Zn3BeS2Te2 [Pm] | PET-OMAD-S+D3(BJ) (machine-learned potential) | mean atomic volume: 21 Å^3/atom
Bi3SbS3Te3 [Cm], arsenic replacing sulfur (next to 3 Bi), substituted fraction x = 1/9 | LDA | theoretical gap between the highest occupied and lowest unoccupied levels: 0.000 eV
Sn3P4 [R-3m], (11-20) surface, 8.2 Å film | r²SCAN+D3(BJ)-ATM | ionisation energy: 4.8 eV
Ir8Rh, (100) film, about 8 Å thick ({110} on the underlying cubic axes), with Au for the outermost Ir | HSE06 | theoretical bandgap energy: 0.0 eV